Calculated properties

- α-cristobalite SiO2(101) with 4.9 F per nm², etch step (*O)SiF3 + F(g) → *O• + SiF4(g) (F• breaking the last Si-O back bond, from the Si side; once the site has reacted with 2 HF), 1.63 nm² cell: transition-state theory on HSE06-D3(BJ)//r2SCAN+rVV10 (remark: this method missed its lab check on barriers; a barrierless path may exist; semilocal DFT tends to lower or remove radicals' barriers) log10 of the pseudo-first-order rate constant in s⁻¹ per free site, from the gas at 1 Torr and 25 °C -2.1, log10 of the pseudo-first-order rate constant in s⁻¹ per free site, from the gas at 1 Torr and 250 °C 0.5, log10 of the pseudo-first-order rate constant in s⁻¹ per free site, from the gas at 1 Torr and 600 °C 2.0